When Ag3Fe(CN)6 [P-31m] is calculated with r²SCAN shifted to the HSE06 gap, the static refractive index n(0) is 1.82, the ε$_{∞}$ is 3.32, the RI at 589 nm is 1.90, the double refraction at long wavelengths is 0.150, the optical birefringence at 589 nm is 0.186 and the photon energy hν at the 1 per micron onset of direct absorption is 2.48 eV.
We ran r²SCAN+rVV10 shifted to the HSE06 gap on rhombohedral Ba$_{3}$P$_{2}$S$_{8}$ [R-3m, #166] and found that its static refractive index n(0) is 2.28, its ε$_{∞}$ is 5.22, its RI at 589 nm is 2.39, its double refraction at long wavelengths is 0.027, its optical birefringence at 589 nm is 0.037 and its photon energy hν at the 1 per micron onset of direct absorption is 3.19 eV.
We ran r²SCAN+U shifted to the HSE06 gap on CdGaWO5 [C2/c] and found that its static refractive index n(0) is 2.18, its ε$_{∞}$ is 4.76, its RI at 589 nm is 2.31, its double refraction at long wavelengths is 0.079, its optical birefringence at 589 nm is 0.098 and its photon energy hν at the 1 per micron onset of direct absorption is 1.71 eV.
We ran r²SCAN+rVV10 shifted to the HSE06 gap on orthorhombic BaEr$_{2}$Te$_{4}$ [Pnma, #62] and found that its static refractive index n(0) is 2.75, its ε$_{∞}$ is 7.58, its RI at 589 nm is 3.16, its double refraction at long wavelengths is 0.062, its optical birefringence at 589 nm is 0.153 and its photon energy hν at the 1 per micron onset of direct absorption is 2.15 eV.
We ran r²SCAN+U shifted to the HSE06 gap on triclinic Cr$_{3}$(PO$_{4}$)$_{2}$ [P-1, #2] and found that its static refractive index n(0) is 1.74, its ε$_{∞}$ is 3.02, its RI at 589 nm is 1.76, its double refraction at long wavelengths is 0.048, its optical birefringence at 589 nm is 0.050 and its Abbe coefficient is 50.
We ran r²SCAN shifted to the HSE06 gap on CsSbTeO6 [P312] and found that its static refractive index n(0) is 1.71, its ε$_{∞}$ is 2.94, its RI at 589 nm is 1.74, its double refraction at long wavelengths is 0.044, its optical birefringence at 589 nm is 0.047 and its Abbe coefficient is 42.
We ran r²SCAN+rVV10 shifted to the HSE06 gap on rhombohedral K$_{4}$Y$_{3}$NpS$_{8}$ [R-3m, #166] and found that its static refractive index n(0) is 2.19, its ε$_{∞}$ is 4.80, its RI at 589 nm is 2.43, its double refraction at long wavelengths is 0.191, its optical birefringence at 589 nm is 0.426 and its photon energy hν at the 1 per micron onset of direct absorption is 1.91 eV.
We ran r²SCAN+U shifted to the HSE06 gap on monoclinic CoFeP$_{4}$O$_{12}$ [C2/c, #15] and found that its static refractive index n(0) is 1.64, its ε$_{∞}$ is 2.70, its RI at 589 nm is 1.66, its double refraction at long wavelengths is 0.030, its optical birefringence at 589 nm is 0.032 and its Abbe coefficient is 65.
When triclinic MnTiO$_{3}$ [P-1, #2] is calculated with r²SCAN+U shifted to the HSE06 gap, the static refractive index n(0) is 2.26, the ε$_{∞}$ is 5.09, the RI at 589 nm is 2.38, the double refraction at long wavelengths is 0.232, the optical birefringence at 589 nm is 0.284 and the Abbe coefficient is 12. Measurements on MnTiO3 (pyrophanite) find a refractive index of 2.48 (at 589 nm, single listed index). Measurements on MnTiO3 (pyrophanite, R-3) find a size of the birefringence of 0.27 (at 589 nm).
When trigonal LiGaHfCl$_{6}$ [P-31c, #163] is calculated with r²SCAN+rVV10 shifted to the HSE06 gap, the static refractive index n(0) is 1.93, the ε$_{∞}$ is 3.71, the RI at 589 nm is 1.99, the double refraction at long wavelengths is 0.022, the optical birefringence at 589 nm is 0.031 and the Abbe coefficient is 18.
We ran r²SCAN+rVV10 shifted to the HSE06 gap on trigonal SrSmInBr$_{6}$ [P-31c, #163] and found that its static refractive index n(0) is 1.89, its ε$_{∞}$ is 3.58, its RI at 589 nm is 1.96, its double refraction at long wavelengths is 0.022, its optical birefringence at 589 nm is 0.022 and its Abbe coefficient is 18.
We ran r²SCAN+rVV10 shifted to the HSE06 gap on monoclinic CdSn$_{2}$Cl$_{6}$ [C2/m, #12] and found that its static refractive index n(0) is 2.14, its ε$_{∞}$ is 4.56, its RI at 589 nm is 2.22, its double refraction at long wavelengths is 0.076, its optical birefringence at 589 nm is 0.084 and its Abbe coefficient is 19.
When tetragonal BiCuOS [P4/nmm, #129] is calculated with r²SCAN shifted to the HSE06 gap with spin–orbit coupling, the static refractive index n(0) is 3.33, the ε$_{∞}$ is 11.1, the RI at 589 nm is 3.91, the double refraction at long wavelengths is 0.150, the optical birefringence at 589 nm is 0.007 and the photon energy hν at the 1 per micron onset of direct absorption is 1.19 eV.
We ran r²SCAN shifted to the HSE06 gap on cubic Ra$_{2}$PbTeO$_{6}$ [Fm-3m, #225] and found that its static refractive index n(0) is 2.12, its ε$_{∞}$ is 4.50, its RI at 589 nm is 2.20, its Abbe coefficient is 19, its photon energy hν at the 1 per micron onset of direct absorption is 4.02 eV and its computed absorption onset energy minus bandgap is 1.26 eV.
When monoclinic Rb$_{3}$CeAc$_{2}$Te$_{6}$ [C2/m, #12] is calculated with r²SCAN+rVV10 shifted to the HSE06 gap, the static refractive index n(0) is 2.17, the ε$_{∞}$ is 4.70, the RI at 589 nm is 2.27, the double refraction at long wavelengths is 0.096, the optical birefringence at 589 nm is 0.121 and the photon energy hν at the 1 per micron onset of direct absorption is 3.73 eV.
We ran r²SCAN shifted to the HSE06 gap on orthorhombic KAg$_{3}$O$_{2}$ [Ibam, #72] and found that its static refractive index n(0) is 2.26, its ε$_{∞}$ is 5.13, its RI at 589 nm is 2.42, its double refraction at long wavelengths is 0.088, its optical birefringence at 589 nm is 0.125 and its photon energy hν at the 1 per micron onset of direct absorption is 2.64 eV.
We ran r²SCAN shifted to the HSE06 gap on orthorhombic Na$_{3}$P$_{11}$ [Pbcn, #60] and found that its static refractive index n(0) is 2.59, its ε$_{∞}$ is 6.69, its RI at 589 nm is 2.81, its double refraction at long wavelengths is 0.183, its optical birefringence at 589 nm is 0.223 and its photon energy hν at the 1 per micron onset of direct absorption is 2.74 eV.
We ran r²SCAN+rVV10 shifted to the HSE06 gap on orthorhombic La$_{4}$N$_{2}$Se$_{3}$ [Pnma, #62] and found that its static refractive index n(0) is 2.60, its ε$_{∞}$ is 6.74, its RI at 589 nm is 2.80, its double refraction at long wavelengths is 0.071, its optical birefringence at 589 nm is 0.102 and its photon energy hν at the 1 per micron onset of direct absorption is 2.75 eV.
When monoclinic C$_{12}$H$_{13}$F$_{3}$N$_{2}$O$_{4}$ [P2$_{1}$, #4] is calculated with r²SCAN+rVV10 shifted to the HSE06 gap, the static refractive index n(0) is 1.64, the ε$_{∞}$ is 2.70, the RI at 589 nm is 1.67, the double refraction at long wavelengths is 0.160, the optical birefringence at 589 nm is 0.177 and the Abbe coefficient is 36.
We ran r²SCAN shifted to the HSE06 gap on monoclinic BaGaAlO$_{4}$ [C2, #5] and found that its static refractive index n(0) is 1.70, its ε$_{∞}$ is 2.91, its RI at 589 nm is 1.73, its double refraction at long wavelengths is 0.029, its optical birefringence at 589 nm is 0.030 and its Abbe coefficient is 49.
We ran r²SCAN+rVV10 shifted to the HSE06 gap on tetragonal CuAlGeTe$_{4}$ [I-4, #82] and found that its static refractive index n(0) is 3.30, its ε$_{∞}$ is 10.9, its RI at 589 nm is 3.47, its double refraction at long wavelengths is 0.043, its optical birefringence at 589 nm is 0.236 and its photon energy hν at the 1 per micron onset of direct absorption is 1.38 eV.
When rhombohedral K$_{3}$Tl$_{5}$Br$_{8}$ [R-3m, #166] is calculated with r²SCAN+rVV10 shifted to the HSE06 gap, the static refractive index n(0) is 1.98, the ε$_{∞}$ is 3.91, the RI at 589 nm is 2.06, the double refraction at long wavelengths is 0.007, the optical birefringence at 589 nm is 0.008 and the Abbe coefficient is 16.
When tetragonal Ag$_{5}$(AsO$_{4}$)Se [P4/nmm, #129] is calculated with r²SCAN shifted to the HSE06 gap, the static refractive index n(0) is 2.46, the ε$_{∞}$ is 6.07, the RI at 589 nm is 2.66, the double refraction at long wavelengths is 0.086, the optical birefringence at 589 nm is 0.121 and the photon energy hν at the 1 per micron onset of direct absorption is 1.49 eV.
We ran r²SCAN shifted to the HSE06 gap on orthorhombic Sr$_{2}$NpN$_{3}$ [Cmc2$_{1}$, #36] and found that its static refractive index n(0) is 2.51, its ε$_{∞}$ is 6.29, its RI at 589 nm is 2.92, its double refraction at long wavelengths is 0.263, its optical birefringence at 589 nm is 0.659 and its photon energy hν at the 1 per micron onset of direct absorption is 2.04 eV.
When triclinic KRuHCl$_{6}$ [P-1, #2] is calculated with r²SCAN+rVV10 shifted to the HSE06 gap, the static refractive index n(0) is 2.12, the ε$_{∞}$ is 4.51, the double refraction at long wavelengths is 0.296, the optical birefringence at 589 nm is 1.611, the photon energy hν at the 1 per micron onset of direct absorption is 1.71 eV and the computed absorption onset energy minus bandgap is 0.07 eV.
When orthorhombic Sr$_{2}$CuF$_{6}$ [Pba2, #32] is calculated with r²SCAN shifted to the HSE06 gap, the static refractive index n(0) is 1.45, the ε$_{∞}$ is 2.10, the RI at 589 nm is 1.45, the double refraction at long wavelengths is 0.016, the optical birefringence at 589 nm is 0.017 and the Abbe coefficient is 92.
We ran r²SCAN+U shifted to the HSE06 gap on 2H-AgFeO2 [P63/mmc] and found that its static refractive index n(0) is 2.47, its ε$_{∞}$ is 6.08, its RI at 589 nm is 2.66, its double refraction at long wavelengths is 0.104, its optical birefringence at 589 nm is 0.147 and its photon energy hν at the 1 per micron onset of direct absorption is 2.82 eV.
We ran r²SCAN shifted to the HSE06 gap on orthorhombic Rb$_{3}$AuGe$_{4}$ [Pmmn, #59] and found that its static refractive index n(0) is 3.00, its ε$_{∞}$ is 9.00, its RI at 589 nm is 3.38, its double refraction at long wavelengths is 0.996, its optical birefringence at 589 nm is 0.949 and its photon energy hν at the 1 per micron onset of direct absorption is 1.52 eV.
When PuCuSbH [P3m1] is calculated with r²SCAN shifted to the HSE06 gap, the static refractive index n(0) is 4.42, the ε$_{∞}$ is 19.6, the RI at 589 nm is 3.86, the double refraction at long wavelengths is 0.483, the optical birefringence at 589 nm is 0.629 and the photon energy hν at the 1 per micron onset of direct absorption is 1.02 eV.
We ran r²SCAN shifted to the HSE06 gap on tetragonal Na$_{2}$LiOCl [P4/mmm, #123] and found that its static refractive index n(0) is 1.62, its ε$_{∞}$ is 2.63, its RI at 589 nm is 1.65, its double refraction at long wavelengths is 0.023, its optical birefringence at 589 nm is 0.027 and its Abbe coefficient is 33.
We ran r²SCAN+U shifted to the HSE06 gap on Na$_{2}$NiFeF$_{7}$ weberite and found that its static refractive index n(0) is 1.48, its ε$_{∞}$ is 2.19, its RI at 589 nm is 1.50, its double refraction at long wavelengths is 0.018, its optical birefringence at 589 nm is 0.021 and its Abbe coefficient is 38.
We ran r²SCAN+rVV10 shifted to the HSE06 gap on GdPSe2S2 [P-1] and found that its static refractive index n(0) is 2.45, its ε$_{∞}$ is 6.00, its RI at 589 nm is 2.60, its double refraction at long wavelengths is 0.161, its optical birefringence at 589 nm is 0.202 and its photon energy hν at the 1 per micron onset of direct absorption is 3.02 eV.